First-principles data

LaSc2Al2 [P4/mbm], (100)-oriented surface, 4.3 Å film | HSE06 | work function Φ 3.88 eV
Sc3Zr2N4 [R-3m], (10-11) surface, 8.3 Å film | HISS | work function Φ 3.71 eV
CoPtCu2 [I-4m2], (100)-oriented surface, 5.5 Å film | r2SCAN | work function Φ 4.82 eV
Ti4SnC2P [P-6m2], (11-20)-oriented surface, 6.3 Å film | LDA | work function Φ 3.93 eV
FeCo4Ni8 [C2/m], (100)-oriented surface, 11.7 Å film | AM05 | work function Φ 3.95 eV
AuSn3Sb [P21/c], (001)-oriented surface, 17.8 Å film | r²SCAN+rVV10 | work function Φ 4.26 eV
SrMnSi [P4/nmm], (100) surface, 7.9 Å film | HSE06 (remark: doubtful) | work function Φ 2.90 eV
Ti4MnRh3 [P4/mmm], (110) surface, 10.5 Å film | mBEEF | work function Φ 4.42 eV
LuPdAl [P-62m], (10-10)-oriented surface, 6.2 Å film | r2SCAN | work function Φ 3.16 eV
Ti2Nb3N5 [C2/m], (010) surface, 4.3 Å film | PBEsol | work function Φ 3.03 eV
Ir2NiO6 [P42/mnm], (001)-oriented surface, 9.2 Å film | r2SCAN (remark: doubtful) | work function Φ 5.30 eV
Zr3Ir2PdAl3 [P-62m], (10-10)-oriented surface, 6.2 Å film | HISS | work function Φ 3.69 eV
Nb8In [I4/mmm], (100)-oriented surface, 9.8 Å film | r2SCAN | work function Φ 3.87 eV
MoPt3Cu2 [P4/mmm], (110)-oriented surface, 11.7 Å film | r2SCAN | work function Φ 5.04 eV
Pt2Pd [I4/mmm], (110)-oriented surface, 5.9 Å film | r2SCAN | work function Φ 5.46 eV
ScZrRuIr [F-43m], (110)-oriented surface, 4.5 Å film | PBEsol | work function Φ 4.03 eV